Computed values

TiNb in Pm-3m, (110) surface, 9.1 Å film
functional: PBEsol
work function: 4.65 eV

Ni3W4 (0 1 0) surface in Cm, 5.3 Å thick film
functional: PBEsol
remark: doubtful: the cells may differ in a second way, such as a distortion that only some of them made, so their differences needn't come from the stated change
work function: 4.38 eV

Ti2Ga in Cmcm, (001) surface, 11.3 Å film
functional: r2SCAN
work function: 4.33 eV

Ru4VHf5 (1 1 0) surface in P4/mmm, 9.1 Å thick film
functional: PBEsol
remark: doubtful
work function: 4.32 eV

La2C2O, (010) film, about 9 Å thick (on the ordered crystal's own axes), with N for the outermost C
functional: HSE06
work function: 1.66 eV

V2Sc (1 0 0) surface in I4/mmm, 7.9 Å thick film
functional: MS1
work function: 3.16 eV

Y3PSe2, (10-10) film, film thickness ~14 Å, {211}-oriented with respect to the parent cubic axes
functional: HSE06
work function: 3.39 eV

GdSn2 in Cmcm, (010) surface, 8.1 Å film
functional: r2SCAN
work function: 4.11 eV